First-principles data

Crystal  Symmetry  System  Functional  Electronic DOS in a window of about ±0.4 eV centered on the Fermi energy [states/eV per atom]
Hf₄Ni₃P₈  P-4m2  substitutional Zr impurity at the Hf site (10-fold site), 12.5% Zr substitution  r2SCAN+SOC  0.395